At the r2SCAN level, SrRu2Ga5 (Immm) shows a volume of 18.6 Å³ per atom. At the vdW-DF2 level, alpha-KrF2 (P = 2 GPa) shows a volume of 17.5 Å³ per atom. At the SevenNet-0 (machine-learned potential) level, NiZn7 (Fm-3m) shows a volume of 13.9 Å³ per atom. At the optB88-vdW level, O1-NiO2 (P-3m1) (remark: doubtful: it relaxed to a cell whose proportions differ from the given one's by over 8%) shows a volume of 9.9 Å³ per atom. According to HSE06, Cs2ScBr5 (P4/mmm) has a volume of 42.2 Å³ per atom. At the HSE06 level, Mg2Sc2O5 (P6_3/mmc) shows a volume of 12.2 Å³ per atom. At the r2SCAN level, Zr2TiPd2Ni2As4 (Pm) (ε_biax = -3% in the (001) plane) shows a volume of 16.0 Å³ per atom. According to HSE06, La3CuTiS7 (P63) has a volume of 22.9 Å³ per atom.